formula & symmetry & system & method & work function [eV] & observed \\
\hline
Th$_{3}$OsTe$_{2}$(001) slab & No. 62 & - & r2SCAN & 3.42 & - \\
IrIn & Pm-3m & (110) surface & r2SCAN & 4.81 & - \\
LaCoNiAs$_{2}$(112) slab & No. 129 & spin-restricted & r2SCAN & 3.78 & - \\
Zr$_{3}$HgO(110) slab & No. 221 & - & PBEsol & 3.24 & - \\
FePd$_{5}$(151) slab & No. 65 & - & r2SCAN & 4.80 & - \\
eta-Hf$_{3}$N$_{2}$(01$\bar{1}$2) slab & - & - & r2SCAN & 3.60 & - \\
Pd$_{5}$GeSb(113) slab & No. 123 & - & r2SCAN & 4.69 & - \\
Th$_{2}$Au$_{3}$Al$_{4}$Si$_{2}$(131) slab & No. 65 & - & r2SCAN & 4.02 & - \\
WC-type HfS(0001) slab & - & - & r2SCAN+rVV10 & 5.09 & - \\
Y2CoIn8 & P4/mmm & (101) surface & r2SCAN & 3.87 & - \\
SmCuSb$_{2}$(111) slab & No. 129 & - & r2SCAN & 4.06 & - \\
La$_{2}$Zr$_{3}$Si$_{4}$(30$\bar{2}$) slab & No. 14 & - & r2SCAN & 3.32 & - \\
Ti$_{5}$Sn$_{2}$(10$\bar{1}$7) slab & No. 166 & - & r2SCAN & 4.19 & - \\
GdY$_{2}$Ni$_{9}$(10$\bar{1}$1) slab & No. 166 & - & r2SCAN & 3.10 & - \\
TiPd$_{2}$Al$_{3}$(102) slab & No. 123 & - & r2SCAN & 4.33 & - \\
α-Zr(20$\bar{2}$1) slab & - & - & r2SCAN & 3.70 & Zr (P63/mmc): work function = 3.93 eV (photoelectric) \\